lone cadmium atom on a free-standing one-layer 1T-PtSe2 membrane with two Se vacancies, one in each face and as near each other as possible by rev-vdW-DF2 on r2SCAN+rVV10 geometries (remark: not checked against measurements; leaving the opening costs more) => barrier to pass through the sheet from where it lands 0.98 eV
one Ca adatom on free-standing 1L 1H-MoS2 with one substitutional Re (Re_Mo) by HSE06+rVV10 on r2SCAN+rVV10 geometries (remark: not checked against measurements) => barrier to pass through the sheet from where it lands 5.43 eV
Cr adatom on a free-standing 1H-MoS2 monolayer with a single top-side S vacancy, biaxially stretched by 6% by r2SCAN+rVV10 (remark: not checked against measurements; from below, a trap on the path costs more to leave) => barrier to pass through the sheet from where it lands (from above) 0.91 eV, barrier to pass through the sheet from where it lands (from below) 0.45 eV
single Pb atom on freestanding monolayer 1H-WSe2 with one W and three adjacent Se atoms removed from the upper face by rev-vdW-DF2 on r2SCAN+rVV10 geometries (remark: not checked against measurements; leaving the opening costs more) => barrier to pass through the sheet from where it lands (from above) 1.16 eV, barrier to pass through the sheet from where it lands (from below) 1.17 eV, barrier to pass through the sheet from its deepest site 1.26 eV
single N atom on free-standing h-BN (monolayer), divacancy by RPBE-D3(0) on r2SCAN+rVV10 geometries (remark: r2SCAN+rVV10 missed the one such barrier measured; bonds of the sheet break open; the top is no saddle, but the path's highest minimum; only between two bound sites, not for getting free; leaving the opening costs more; changing places with one of the sheet's atoms may be far easier; partly strain, at r2SCAN+rVV10's lattice constant) => barrier to pass through the sheet from where it lands 0.00 eV
one O atom on a suspended h-BN monolayer with a N-centred tetravacancy (the N and its three nearest neighbours removed) by rev-vdW-DF2 on r2SCAN+rVV10 geometries (remark: r2SCAN+rVV10 missed the one such barrier measured; bonds of the sheet break open; only between two bound sites, not for getting free; leaving the opening costs more; partly strain, at r2SCAN+rVV10's lattice constant) => barrier to pass through the sheet from where it lands 0.07 eV
one Ca atom on defect-free freestanding single-layer 1H-MoSe2 by r2SCAN+rVV10 (remark: not checked against measurements; assumes that the spin changes freely) => barrier to pass through the sheet from where it lands 3.95 eV
single Sc atom on S-deficient freestanding monolayer 1T-TiS2, one S atom removed from the top surface by r2SCAN+rVV10 (remark: not checked against measurements; a trap on the path costs more to leave) => barrier to pass through the sheet from where it lands (from above) 1.44 eV, barrier to pass through the sheet from where it lands (from below) 1.85 eV